Within r2SCAN, mu-Nb7Co6 (-1.5% biaxial strain parallel to (0001)) is found to have a density of states N(E) averaged over approximately EF ± 0.4 eV of 1.035 states/eV per atom.
Within WC, RhCo (space group P3m1) (P3m1 chemical order, 12% hetero-pairs) is found to have a density of states N(E) averaged over approximately EF ± 0.4 eV of 1.271 states/eV per atom, a spin polarisation of the electronic states near the Fermi level of -21.30 % and a largest on-site spin moment of 1.741 Bohr magnetons.
Si7C3Ge4 (space group Imm2) (at 2.5 GPa) was studied in LDA, where its density of states N(E) averaged over approximately EF ± 0.4 eV equals 0.108 states/eV per atom.
Pb3Zr2Te7 (space group I4/mmm) was studied in r2SCAN, where its density of states N(E) averaged over approximately EF ± 0.4 eV equals 0.349 states/eV per atom.
Within PBE, TiNiSi-type LaPtSn (space group Pnma) is found to have a density of states N(E) averaged over approximately EF ± 0.4 eV of 0.617 states/eV per atom.
Within LDA, Hf2Zr4CN5 (space group P3m1) is found to have a density of states N(E) averaged over approximately EF ± 0.4 eV of 0.290 states/eV per atom.
SnSi5C4Ge2 (space group P3m1) (+1.5% biaxial strain parallel to (10-10)) was studied in TPSS, where its density of states N(E) averaged over approximately EF ± 0.4 eV equals 0.172 states/eV per atom.
Within PBE, K4CrPtF12 (space group R-3m) (+1% biaxial strain parallel to (0001)) (remark: doubtful) is found to have a density of states N(E) averaged over approximately EF ± 0.4 eV of 0.218 states/eV per atom and a spin polarisation of the electronic states near the Fermi level of 97.61 %.
Within PBE, Ti3V5C4 (space group P3m1) is found to have a density of states N(E) averaged over approximately EF ± 0.4 eV of 0.817 states/eV per atom, a spin polarisation of the electronic states near the Fermi level of 1.19 % and a largest on-site spin moment of 0.730 Bohr magnetons.
Within r2SCAN, ScAl2B3N6 (space group P-6m2) (on the lattice of GaAl2B3N6) is found to have a density of states N(E) averaged over approximately EF ± 0.4 eV of 0.127 states/eV per atom.
Within r2SCAN, W2MoS6O3 (space group Cmmm) is found to have a density of states N(E) averaged over approximately EF ± 0.4 eV of 0.253 states/eV per atom.
Si3CGe2 (space group Cm) was studied in SCAN, where its density of states N(E) averaged over approximately EF ± 0.4 eV equals 0.115 states/eV per atom.
Ir3NiSi8 (space group Pmmm) was studied in LDA (VWN), where its density of states N(E) averaged over approximately EF ± 0.4 eV equals 0.289 states/eV per atom.
Within r2SCAN, Ba3HfNb2O9 (space group P4/mmm) is found to have a density of states N(E) averaged over approximately EF ± 0.4 eV of 0.176 states/eV per atom.
Within PBE+D3(BJ), NbW3Se8 (space group Pmm2) (+2.4% [100] uniaxial strain) is found to have a density of states N(E) averaged over approximately EF ± 0.4 eV of 0.261 states/eV per atom, an elastic strain energy of 5.847 meV/atom and an axial stress under uniaxial loading (tensile positive) of 3.870 GPa.
InCuO (space group P2/c) was studied in PBEsol, where its density of states N(E) averaged over approximately EF ± 0.4 eV equals 0.240 states/eV per atom.
Cd4CuGaO6 (space group P2/m) (at 6 GPa) was studied in WC, where its density of states N(E) averaged over approximately EF ± 0.4 eV equals 0.170 states/eV per atom.
Within PBEsol, PtNi3Ge4 (space group Pmc2_1) (+4.5% [100] uniaxial strain) is found to have a density of states N(E) averaged over approximately EF ± 0.4 eV of 0.306 states/eV per atom.
Within PBEsol, Fe5CuSe6 (space group R-3) is found to have a density of states N(E) averaged over approximately EF ± 0.4 eV of 0.977 states/eV per atom, a spin polarisation of the electronic states near the Fermi level of -38.58 % and a largest on-site spin moment of 2.634 Bohr magnetons.
YFe4Al8 (space group I4/mmm) (-0.8% biaxial strain parallel to (001)) was studied in PBEsol, where its density of states N(E) averaged over approximately EF ± 0.4 eV equals 0.574 states/eV per atom, its spin polarisation of the electronic states near the Fermi level equals -25.28 %, its largest on-site spin moment equals 1.327 Bohr magnetons, its elastic strain energy equals 1.888 meV/atom and its average in-plane normal stress (+ tensile, − compressive) equals -2.578 GPa.
Within PBEsol, HfTiV2O8 (space group C222) (-1.5% biaxial strain parallel to (010)) is found to have a density of states N(E) averaged over approximately EF ± 0.4 eV of 0.420 states/eV per atom, a spin polarisation of the electronic states near the Fermi level of 89.48 %, a largest on-site spin moment of 0.962 Bohr magnetons, an elastic strain energy of 4.980 meV/atom and an average in-plane normal stress (+ tensile, − compressive) of -4.352 GPa.
NaSn5 (space group P-42_1m) was studied in PBEsol, where its density of states N(E) averaged over approximately EF ± 0.4 eV equals 0.252 states/eV per atom.
Within LDA, CuFeSeTe (space group Pmm2) (-0.8% biaxial strain parallel to (001)) (remark: doubtful) is found to have a density of states N(E) averaged over approximately EF ± 0.4 eV of 0.415 states/eV per atom.
WMo3Se3Te5 (space group Pm) (+3% biaxial strain in the (001) plane) was studied in r2SCAN, where its density of states N(E) averaged over approximately EF ± 0.4 eV equals 0.312 states/eV per atom.